DFT results

PBEsol gives W_{Ti} in CrTiCN in R3m (biaxial ε∥ = +2% on (0001), 14.3% W) (remark: not the ground state) a lattice constant a of 3.019 angstrom, a lattice constant c of 14.05 angstrom, a ⟨d⟩ from the doped site to its 6 NNs of 2.127 angstrom and a relative change in volume per atom of 0.459 %. PBEsol predicts that Ga₂LuInO₆ in R3 has a lattice constant a of 5.384 angstrom, a lattice constant c of 13.96 angstrom, a D_calc of 7.467 g/cm^3, a mean nearest-neighbor separation of 2.009 angstrom, an average bond length from Lu to its 6 closest atoms of 2.251 angstrom and an average bond length from In to its 6 closest atoms of 2.173 angstrom. PBE predicts that ilmenite-type magnesium metagermanate in R3̄ has a lattice constant a of 5.011 angstrom, a lattice constant c of 13.93 angstrom, a D_calc of 4.769 g/cm^3, a mean nearest-neighbor separation of 1.921 angstrom and a shortest interatomic distance of 1.891 angstrom. Experimentally, it has a = 4.933, c = 13.734 Å (ilmenite type, high-pressure phase) and a density of 4.97 g/cm³ (ilmenite). LDA predicts that Ag₃AuS₂ in R32 has a lattice constant a of 7.419 angstrom, a lattice constant c of 8.240 angstrom, a D_calc of 7.416 g/cm^3, a mean nearest-neighbor separation of 2.319 angstrom and a shortest interatomic distance of 2.278 angstrom. As measured, Ag3AuS2 (uytenbogaardtite, R-3c) has a density of 8.3 g/cm³. PBEsol gives Zn substituting for Ga (site 2 of 3) in InGa3O6 in R3 (8.33% Zn) a lattice constant a of 5.142 angstrom, a lattice constant c of 13.69 angstrom, a ⟨d⟩ from the doped site to its 6 NNs of 2.070 angstrom and a relative change in volume per atom of 0.204 %. PBEsol gives Ga_{Al} in ordered In₀.₅Al₀.₅P in P3m1 (substitution level 1/9) a lattice constant a of 4.000 angstrom, a lattice constant c of 6.580 angstrom, a ⟨d⟩ from the doped site to its 4 NNs of 2.402 angstrom and a relative change in volume per atom of -0.045 %. r2SCAN gives InGa₂P₃ in P2₁ a lattice constant a of 3.940 angstrom, a b lattice parameter of 6.500 angstrom and a lattice constant c of 10.48 angstrom. PBE predicts that NbWAl₁₀ in P312 has a lattice constant a of 4.953 angstrom and a lattice constant c of 8.973 angstrom. PBE predicts that Ge_{As} in ordered AlP₀.₅As₀.₂₅Sb₀.₂₅ in Pm (substitution level 1/4) has a lattice constant a of 7.000 angstrom, a b lattice parameter of 4.034 angstrom, a lattice constant c of 7.093 angstrom, a ⟨d⟩ from the doped site to its 4 NNs of 2.459 angstrom and a relative change in volume per atom of -0.005 %. r2SCAN gives ordered Sn₀.₂₅Si₀.₇₅ in P2/m a lattice constant a of 5.720 angstrom, a b lattice parameter of 4.039 angstrom, a lattice constant c of 8.068 angstrom and a β (conventional cell) of 90.24 deg. PBE predicts that Y₂GeSiO₇ in Cm has a lattice constant a of 6.981 angstrom, a b lattice parameter of 9.151 angstrom and a lattice constant c of 4.894 angstrom. r2SCAN predicts that ordered InP₀.₅As₀.₅ in P1 has a lattice constant a of 4.245 angstrom, a b lattice parameter of 7.357 angstrom and a lattice constant c of 11.23 angstrom. PBEsol predicts that F substituting for O (next to 3 Si) in SnSi3O8 in Cmmm (1 in 32) has a lattice constant a of 6.028 angstrom, a b lattice parameter of 6.330 angstrom, a lattice constant c of 5.714 angstrom, a ⟨d⟩ from the doped site to its 3 NNs of 2.070 angstrom and a relative change in volume per atom of 2.284 %. PBEsol predicts that Bi substituting for Mg in MgFe2SnO6 in R3 (1 in 4) has a lattice constant a of 5.219 angstrom, a lattice constant c of 13.86 angstrom, a ⟨d⟩ from the doped site to its 6 NNs of 2.297 angstrom and a relative change in volume per atom of 3.426 %. LDA predicts that Al_{Si} in C11b tungsten disilicide (substitution level 1/18) has a lattice constant a of 3.187 angstrom, a lattice constant c of 7.820 angstrom, a ⟨d⟩ from the doped site to its 10 NNs of 2.621 angstrom and a relative change in volume per atom of 0.549 %. PBE predicts that Sn_{Ga} in InGaO₃ in R3̄ (substitution level 1/8) has a lattice constant a of 5.352 angstrom, a lattice constant c of 14.44 angstrom, a ⟨d⟩ from the doped site to its 6 NNs of 2.109 angstrom and a relative change in volume per atom of 2.684 %.